When the gas-phase reaction H2O + Si(OCH3)(OSiH3)3 → Si(OH)(OSiH3)3 + CH3OH (second reactant: a molecular model of a methoxy group; surface modeled: silica) is calculated with ωB97X-D3(BJ), the internuclear separation of the reacting H–O bond in the first reactant is 0.96 Å, the Mayer bond order of the reacting H-O bond in the first reactant is 1.00, the length of the reacting C–O bond in the second reactant is 1.42 Å, the Mayer's bond order for the reacting carbon-oxygen bond in the second-listed reactant is 0.87 and the Hirshfeld charge on C in the second reactant is -0.02 e.

When the activated complex of the gas-phase reaction between Si(CH3)3(OCH3) and SiH(OSiH3)3 yielding Si(CH3)3(Si(OSiH3)3) and CH3OH (singlet path; second reactant: a molecular model of a hydride; surface modeled: silica) is calculated with ωB97X-D3(BJ), the length of the developing hydrogen–oxygen bond is 1.01 Å and the Mayer bond order of the forming H-O bond is 0.76.

We ran ωB97X-D3(BJ) on the transition state of the gas-phase reaction Mo(CO)5 + Si(OH)(NH2)3 → MoH(OSi(NH2)3)(CO)5 (singlet path; second reactant: a molecular model of a silanol on nitride; surface modeled: silicon nitride) and found that its length of the H-O bond being cleaved is 1.55 Å, its Mayer bond order of the breaking H–O bond is 0.18, its length of the developing molybdenum–hydrogen bond is 1.71 Å, its Mayer bond order of the forming Mo-H bond is 0.49, its length of the developing molybdenum–oxygen bond is 2.18 Å and its Mayer bond order of the forming Mo-O bond is 0.46.

When the reactant complex of the gas-phase reaction Ru(dmbd)(CO)2 + C6H5OH → RuH(OC6H5)(dmbd)(CO)2 (singlet; second reactant: a molecular model of a phenolic hydroxyl; surface modeled: an oxidised carbon mask, or a resist; dmbd: 2,3-dimethylbutadiene) is calculated with ωB97X-D3(BJ), the r(H–O) of the scissile bond is 0.97 Å, the Mayer bond order of the reaction's scissile H–O bond is 0.95, the ruthenium–hydrogen distance for the bond that the reaction forms is 4.60 Å, the MBO of the Ru–H bond that forms in the reaction is 0.00, the ruthenium–oxygen distance for the bond that the reaction forms is 3.89 Å and the MBO of the Ru–O bond that forms in the reaction is 0.00.

When the gas-phase reaction CH3CH2OH + Si(OH)3(Si(OH)3) → SiH(OH)3 + Si(OH)3(OCH2CH3) (second reactant: a molecular model of an oxygen vacancy, which is an Si-Si bond; surface modeled: silica) is calculated with ωB97X-D3(BJ), the internuclear separation of the reacting H–O bond in the first reactant is 0.96 Å, the Mayer bond order of the reacting H-O bond in the first reactant is 0.98, the second-reactant Si-Si bond length for the bond that reacts is 2.32 Å, the bond order (Mayer) of the second reactant's Si-Si bond involved in the reaction is 0.88 and the Hirshfeld stockholder charge on the Si atom where the second reactant reacts is 0.42 e.

We ran ωB97X-D3(BJ) on the transition state of the gas-phase protolysis Pt(acac)2 + HCOOH → Pt(HCOO)(acac) + Hacac (singlet path; Hacac: acetylacetone (enol), acac: acetylacetonate) and found that its length of the developing hydrogen–oxygen bond is 1.78 Å and its Mayer bond order of the forming H-O bond is 0.09.

When the product complex of the gas-phase reaction Hf(CH3O)3Cp + Si(OH)(CH3)(OSiH3)2 → Hf(OSi(CH3)(OSiH3)2)(CH3O)2Cp + CH3OH (singlet; second reactant: a molecular model of a silanol beside a methyl; surface modeled: a low-k organosilicate) is calculated with ωB97X-D3(BJ), the hydrogen–oxygen distance for the bond that the reaction forms is 0.98 Å and the MBO of the H–O bond that forms in the reaction is 0.89.

We ran ωB97X-D3(BJ) on the transition state of the gas-phase reaction Ru(dmbd)(CO)2 + Si(OH)(NH2)3 → RuH(OSi(NH2)3)(dmbd)(CO)2 (singlet path; second reactant: a molecular model of a silanol on nitride; surface modeled: silicon nitride; dmbd: 2,3-dimethylbutadiene) and found that its length of the H-O bond being cleaved is 1.47 Å, its Mayer bond order of the breaking H–O bond is 0.20, its length of the developing ruthenium–hydrogen bond is 1.60 Å, its Mayer bond order of the forming Ru-H bond is 0.62, its length of the developing ruthenium–oxygen bond is 2.15 Å and its Mayer bond order of the forming Ru-O bond is 0.45.

When the transition state of the gas-phase reaction CH3C(O)OH + cyclo[CH2SiH2CH2SiH2] → CH3SiH2CH2SiH2OC(CH3)O (singlet path; second reactant: a molecular model of a carbosilane ring of two Si; surface modeled: a low-k organosilicate) is calculated with ωB97X-D3(BJ), the length of the H-O bond being cleaved is 1.30 Å, the Mayer bond order of the breaking H–O bond is 0.39, the length of the Si-C bond being cleaved is 2.06 Å, the Mayer bond order of the breaking Si–C bond is 0.71, the length of the developing hydrogen–carbon bond is 1.36 Å and the Mayer bond order of the forming H-C bond is 0.45.

We ran ωB97X-D3(BJ) on an intermediate of the gas-phase silylation Ir(acac)(CO)2 + SiHCl3 → Ir(SiCl3)(CO)2 + Hacac (singlet, whose only reacting bonds are the old Ir-O and the new Ir-Si; Hacac: acetylacetone (enol), acac: acetylacetonate) and found that its hydrogen–oxygen distance for the bond that the reaction forms is 2.56 Å and its MBO of the H–O bond that forms in the reaction is 0.00.

We ran ωB97X-D3(BJ) on the product complex of the gas-phase reaction Hf(CH3O)(MeCp)2(CH3) + cyclo[NHSiH2NHSiH2] → Hf(cyclo[NSiH2NHSiH2])(MeCp)2(CH3) + CH3OH (singlet; second reactant: a molecular model of a silazane ring of two Si; surface modeled: silicon nitride) and found that its hydrogen–oxygen distance for the bond that the reaction forms is 0.98 Å and its MBO of the H–O bond that forms in the reaction is 0.89.

We ran ωB97X-D3(BJ) on the prereaction complex for the Si(CH3)(OSiH3)2(OSi(CH3)3) + CH3OH channel of the gas-phase Si(CH3)3(OCH3) + Si(OH)(CH3)(OSiH3)2 reaction (singlet; second reactant: a molecular model of a silanol beside a methyl; surface modeled: a low-k organosilicate) and found that its hydrogen–oxygen distance for the bond that the reaction forms is 1.78 Å and its MBO of the H–O bond that forms in the reaction is 0.07.